Compound; Symmetry; Case; Functional; Remark; Result
tetragonal Mg2PbSiSb4; I-4, no. 82; under biaxial strain of -1.6% in the (001) plane; hybrid DFT (HSE06); -; "theoretical lowest direct bandgap 0.819 eV; elastic strain energy 2.946 meV/atom; average of the two in-plane principal stresses (tension taken as positive) -0.900 GPa"
trigonal AlB2P3; P3m1, no. 156; at 8 GPa; r2SCAN+D3(BJ)-ATM; doubtful: the gap is so narrow that the bands may be crossed or inverted; theoretical lowest direct bandgap 1.568 eV